## gas-phase reaction SnCl4 + HCOOH → Sn(HCOO)Cl3 + HCl
PW6B95-D3(BJ)//ωB97X-D3(BJ) results
remark: the same calculation in ωB97M-V missed its lab check on activation energies
activation enthalpy at 298 K relative to the separated reactants on the singlet surface: 46.7 kJ mol⁻¹

## gas-phase reaction Hf(CH3)2Cp2 + SiH(OSiH3)3 → HfH(CH3)Cp2 + Si(CH3)(OSiH3)3, second reactant: a molecular model of a hydride; surface modeled: silica
PBE0-D3(BJ)//ωB97X-D3(BJ) results
remark: not checked against measurements
activation enthalpy at 298 K relative to the separated reactants on the singlet surface: 57.5 kJ mol⁻¹

## gas-phase reaction Nb(OEt)5 → Nb(OH)(OEt)4 + C2H4
PBE0-D3(BJ) results
remark: not checked against measurements
one-step enthalpy of the transition state relative to the reactants at 298 K: 257.6 kJ mol⁻¹
ΔS‡ (298 K, 1 bar), one step: 11 J/(mol K)

## the gas-phase reaction SiH2(CH3)2 → SiHCH3 + CH4
PBE0-D3(BJ) results
remark: the same calculation in ωB97M-V missed its lab check on main-group barriers
Eyring activation enthalpy at 298 K (single step): 297.2 kJ mol⁻¹
entropy of activation at 298 K and 1 bar for a single step: 17 J/(mol K)

## the gas-phase reaction Sc(OiPr)3 + NH3 → Sc(NH2)(OiPr)2 + iPrOH
CCSD(T)//PBE0-D3(BJ) results
remark: not checked against measurements; the saddle lies below the separated products; the reactants first form a complex; the barrier from the reactants' complex may be much higher
HTS − ΣH(separated reactants) at 298 K, one step: -36.0 kJ mol⁻¹

## gas-phase reaction InEt2(hmds) + H2O → InEt(hmds)(OH) + C2H6, hmds: bis(trimethylsilyl)amido
ωB97M-V//PBE0-D3(BJ) results
remark: not checked against measurements; the barrier from the reactants' complex may be much higher
HTS − ΣH(separated reactants) at 298 K, one step: 53.3 kJ mol⁻¹
single-step activation free energy from separated reactants at 298 K and 1 bar: 102 kJ mol⁻¹
single-step activation free energy from separated reactants at 500 K and 1 bar: 134 kJ mol⁻¹
single-step activation free energy from separated reactants at 700 K and 1 bar: 166 kJ mol⁻¹

## gas-phase reaction AlCl2(NHMe) → AlHCl2 + HN=CH2
r2SCAN-D4//PBE0-D3(BJ) results
remark: not checked against measurements; the saddle lies below the separated products
one-step enthalpy of the transition state relative to the reactants at 298 K: 153.1 kJ mol⁻¹

## the gas-phase reaction Ge(OEt)4 → Ge(OH)(OEt)3 + C2H4
PBE0-D3(BJ) results
remark: not checked against measurements
one-step enthalpy of the transition state relative to the reactants at 298 K: 251.2 kJ mol⁻¹
ΔS‡ (298 K, 1 bar), one step: 13 J/(mol K)

## gas-phase reaction GeH4 + H2S → GeH3(SH) + H2
r2SCAN-D4//PBE0-D3(BJ) results
remark: not checked against measurements; the barrier from the reactants' complex may be much higher
HTS − ΣH(separated reactants) at 298 K, one step: 200.2 kJ mol⁻¹

## the gas-phase silylation SiHCl3 + SiHCl3 → Si2Cl6 + H2
PBE0-D3(BJ)//ωB97X-D3(BJ) results
remark: not checked against measurements
activation enthalpy at 298 K relative to the separated reactants on the singlet surface: 264.0 kJ mol⁻¹

## gas-phase reaction Si3H8 → SiH3SiSiH3 + H2
ωB97M(2)//PBE0-D3(BJ) results
remark: the same calculation in ωB97M-V missed its lab check on main-group barriers; the saddle lies below the separated products
Eyring activation enthalpy at 298 K (single step): 201.9 kJ mol⁻¹

## gas-phase reaction S(OMe)2 → SH(OMe) + HCHO
CCSD(T)//PBE0-D3(BJ) results
remark: not checked against measurements
one-step enthalpy of the transition state relative to the reactants at 298 K: 324.0 kJ mol⁻¹